Q: What does PET-OMat-S (machine-learned potential) give for rhombohedral ordered GaP$_{0.8}$As$_{0.2}$ (space group No. 160)?
A: The G$_{VRH}$ is 47.34 GPa, the Young's modulus (Voigt–Reuss–Hill average) is 116.5 GPa, the C$_{11}$ is 142.7 GPa, the C$_{12}$ is 41.58 GPa, the C$_{13}$ is 32.00 GPa and the C$_{33}$ is 152.9 GPa.

Task: estimate the PBEsol result for sylvite (potassium chloride).
Answer: G$_{VRH}$ 10.09 GPa, Young's modulus (Voigt–Reuss–Hill average) 25.67 GPa, C$_{11}$ 43.94 GPa, C$_{12}$ 6.18 GPa and C$_{44}$ 6.45 GPa
Experimentally, it has a shear modulus of 9.47 GPa (300 K), a Young's modulus of 25 GPa (cubic, 293 K, polycrystalline average calculated from single-crystal elastic data), a C11 of 40.3 GPa (300 K), a C12 of 6.9 GPa (295 K) and a C44 of 6.28 GPa (single crystal).

Task: estimate the GFN1-xTB (tight binding) result for open-framework silicon (Si24).
Answer: G$_{VRH}$ 33.36 GPa, Young's modulus (Voigt–Reuss–Hill average) 86.64 GPa, E − E(diamond structure) 126.6 meV/atom, Poisson's ratio ν$_H$ in the Hill approximation 0.299 and empirical Vickers hardness estimate 5.037 GPa
As measured, Si (Fd-3m) has a shear modulus of 63.7 GPa (300 K, sqrt(C44(C11-C12)/2) from single-crystal constants). As measured, Si (cubic, Fd-3m) has a Knoop hardness of 1150 kgf/mm² (298 K). As measured, Si (diamond, Fd-3m) has a Poisson's ratio of 0.22 (single crystal). As measured, Si (phase not stated) has a Young's modulus of 165 GPa (melt-infiltrated phase in composite matrix, nanoindentation).

Task: estimate the PET-OMat-S (machine-learned potential) result for monoclinic Ni$_3$IrGeSi$_3$ (space group No. 6).
Answer: G$_{VRH}$ 69.13 GPa, Young's modulus (Voigt–Reuss–Hill average) 182.3 GPa, Poisson's ratio ν$_H$ in the Hill approximation 0.318, polycrystalline P-wave velocity 5.604 km/s, shear sound speed (polycrystalline) 2.892 km/s and Debye temperature (elastic) 408.0 K

Task: estimate the PBEsol result for rhombohedral AlBP$_2$ (space group No. 160).
Answer: G$_{VRH}$ 71.70 GPa, Young's modulus (Voigt–Reuss–Hill average) 176.1 GPa, C$_{11}$ 197.1 GPa, C$_{12}$ 48.09 GPa and C$_{13}$ 52.98 GPa

Task: estimate the MACE-MPA-0 (machine-learned potential) result for rhombohedral TaSiC$_2$ (space group No. 160).
Answer: G$_{VRH}$ 54.61 GPa, Young's modulus (Voigt–Reuss–Hill average) 147.7 GPa, C$_{11}$ 265.7 GPa, C$_{12}$ 130.7 GPa, C$_{13}$ 120.9 GPa and C$_{33}$ 225.1 GPa

Q: What does PET-MAD-S 1.6 (machine-learned potential) give for TaAs2 (space group I4/mmm)?
A: The G$_{VRH}$ is 93.10 GPa, the Young's modulus (Voigt–Reuss–Hill average) is 224.9 GPa, the C$_{11}$ is 233.6 GPa, the C$_{12}$ is 99.77 GPa, the C$_{13}$ is 58.39 GPa and the C$_{33}$ is 254.3 GPa.

Task: estimate the EAM (force field) result for Au (space group Fm-3m).
Answer: G$_{VRH}$ 27.53 GPa, Young's modulus (Voigt–Reuss–Hill average) 78.29 GPa, C$_{11}$ 186.5 GPa, C$_{12}$ 157.5 GPa and C$_{44}$ 42.21 GPa
Experimentally, it has a shear modulus of 28.5 GPa (fcc), a Young's modulus of 81 GPa (hard), a C11 of 186 GPa (single crystal, 298 K, adiabatic), a C12 of 157 GPa (single crystal, 298 K, adiabatic) and a C44 of 42.4 GPa (cubic, single crystal, 298 K, adiabatic).

Task: estimate the PBEsol result for cubic SnNF (space group No. 216).
Answer: G$_{VRH}$ 79.18 GPa, Young's modulus (Voigt–Reuss–Hill average) 203.6 GPa, C$_{11}$ 369.5 GPa, C$_{12}$ 52.91 GPa and C$_{44}$ 47.83 GPa

Task: estimate the MACE-MPA-0 (machine-learned potential) result for monoclinic InScSi$_2$O$_7$ (space group No. 12).
Answer: G$_{VRH}$ 65.50 GPa, Young's modulus (Voigt–Reuss–Hill average) 171.7 GPa, highest phonon frequency at q = 0 for the cell used in the calculation 1085 cm-1, energy relative to the C2 ordering -4.062 meV/atom, Poisson's ratio ν$_H$ in the Hill approximation 0.310 and polycrystalline P-wave velocity 7.660 km/s

Task: estimate the PET-OMat-S (machine-learned potential) result for rocksalt tin monophosphide.
Answer: G$_{VRH}$ 40.96 GPa, Young's modulus (Voigt–Reuss–Hill average) 101.8 GPa, C$_{11}$ 148.7 GPa, C$_{12}$ 24.36 GPa and C$_{44}$ 30.80 GPa

Task: estimate the PBEsol result for trigonal ordered Sc$_{0.5}$Al$_{0.5}$N (space group No. 156).
Answer: G$_{VRH}$ 62.51 GPa, Young's modulus (Voigt–Reuss–Hill average) 166.3 GPa, C$_{11}$ 271.4 GPa, C$_{12}$ 125.8 GPa and C$_{13}$ 133.2 GPa